Task: estimate the OFR2 result for a neutral germanium-on-niobium antisite (Ge_Nb) (site 2 of 4) in Ge3Nb8Si3Ti2 [P1] (simulation box of 32 atoms).
Answer: DOS within ~0.4 eV of EF 0.628 states/eV per atom

Q: What does WC give for a tellurium-on-bromine substitution (Te_Br) (1-fold site) in Br3InMg [Pnma] (8.33% Te-doped) (remark: doubtful)?
A: The total spin moment per cell is 0.401 μB and the maximum site-projected spin moment is 0.245 μB.

Q: What does DFT-HSE06 give for Lu2MoO6(101) surface [I-42m] (3.9 Å slab)?
A: The mean nearest-neighbour distance is 1.906 Å, the slab thickness between the outermost nuclei is 2.391 Å and the minimum atomic pair distance r_min is 1.755 Å.

Task: estimate the SOGGA result for a neutral zinc-on-nickel antisite (Zn_Ni) in Ni2PtZn3Zr3 [P31m] (simulation box of 27 atoms).
Answer: DOS within ~0.4 eV of EF 0.716 states/eV per atom

Q: What does DFT-r2SCAN give for a (100) film of AlCaPt (ca. 7 Å thick, outermost aluminum exchanged for tin)?
A: The electron work function is 4.00 eV.

Task: estimate the revTPSS result for As3Ba [C2/m].
Answer: DOS within ~0.4 eV of EF 0.131 states/eV per atom

Q: What does r²SCAN+SOC give for a sodium-on-magnesium substitution (Na_Mg) in Mg2Pb5Se7 [P-1] (substitution level 1/4) (remark: doubtful: it includes the strain energy of another functional's geometry)?
A: The ΔE_sub is 0.63 eV.

Q: What does HISS give for double perovskite CoLa2O6Pt(010) surface (11.6 Å slab)?
A: The magnetization M is 0.30 μB/atom.

Q: What does r²SCAN+SOC give for Ca2Rh(101) surface [I4/mcm] (4.6 Å slab) (remark: doubtful: it includes the strain energy of another functional's geometry)?
A: The surface energy per unit area is 0.70 J/m^2.

Task: estimate the DFT-r2SCAN result for BiK8Na4P2Sb [Imm2].
Answer: heat of formation -0.46 eV atom⁻¹

Q: What does DFT-HSE06 give for a sulfur-on-oxygen substitution (S_O) in AuO [I4_1/a] (substitution level 1/16)?
A: The ΔE_sub is 0.10 eV.

Q: What does DFT (LDA) give for Pb2S3Sn(001) surface [Immm] (12.4 Å slab) (remark: doubtful: it includes the strain energy of another functional's geometry)?
A: The surface energy per unit area is 0.47 J/m^2.

Q: What does DFT-HSE06 give for the (100) surface of EuPtGe3 [I4mm] (8.9 Å film)?
A: The magnetization M is 1.39 μB/atom.

Q: What does DFT-r2SCAN give for a manganese-on-aluminum substitution (Mn_Al) (next to 1 C and 3 N) in Al8C3N4 [R-3m] (substitution level 1/24)?
A: The DOS within ~0.4 eV of EF is 0.108 states/eV per atom, the spin polarisation near the Fermi level is 44.78 % and the maximum site-projected spin moment is 3.460 μB.

Task: estimate the HISS result for a sulfur-on-oxygen substitution (S_O) in CaIrO6Sr3 [R-3c] (substitution level 1/24) (remark: doubtful).
Answer: computed largest gap near EF 2.221 eV

Q: What does DFT (LDA) give for neutral interstitial zirconium (Zr_i) in Hf3N2Zr [P-3m1] (simulation box of 36 atoms)?
A: The DOS within ~0.4 eV of EF is 0.600 states/eV per atom.